{"compound": "CH3CCH(ads) on Ru(0001)", "method": "RPBE//rev-vdW-DF2", "remark": "the same calculation in rev-vdW-DF2 missed its lab check", "adsorption energy (negative values indicate binding) [eV]": -2.11, "energy of formation from CH4(g) and H2(g) [eV]": 2.86}
{"compound": "diamond cubic silicon", "system": "substitutional Pt atom next to a substitutional Sn atom (Pt_Si–Sn_Si), net spin 0 μB at charge +2 and 1 μB at charge +1", "method": "HISS", "remark": "the carrier changes its orbital on the way; from an extrapolated curve; such barriers missed their lab check, and real ones can be far lower", "electron capture barrier Eb (classical, CCD, initial charge state q = +2) [eV]": 2.20}